ZnAs (space group Pbca), (001) surface plane / band alignment (HSE06, as a correction to r2SCAN+rVV10) (remark: about 0.4 eV less on a face of like energy) / margin for making oxygen at pH 7 by HSE06: -0.44 eV / limiting margin for splitting neutral water by HSE06 at the most stable face: -0.44 eV